Compound & System & Method & Remark & Adsorption energy before reaction (negative if bound) [eV] & Reaction energy (from the separated reactants to the separated products) [eV] & Reaction energy (from the separated reactants to the adsorbed products, before desorption) [eV] & Desorption energy of the gaseous product [eV] \\
\hline
silicon (100) surface in the 2×1 reconstruction with one fluorine atom at each end of every dimer & etch step (*Si)2(*SiF)Si• + CH3Cl(g) → (*Si)2(*SiF)SiCl + CH3(g) (the dangling bond taking Cl from CH3Cl), supercell cross-section 1.18 nm² & rev-vdW-DF2//r2SCAN+rVV10 & not checked against measurements & -0.37 & -0.29 & -0.42 & 0.12 \\